Computed values

According to r2SCAN meta-GGA, Ni2Si on F-terminated diamond(110) has an interface energy of -2.66 J/m². According to r2SCAN meta-GGA, YH₂/SiGe(110) has an interface energy of 0.36 J/m². At the r2SCAN meta-GGA level, TaIr₃/ZnTe(001) shows an interface energy of 1.25 J/m². According to r2SCAN meta-GGA, Ni₂Si/Si(100), with segregated Y has an interface energy of 0.64 J/m².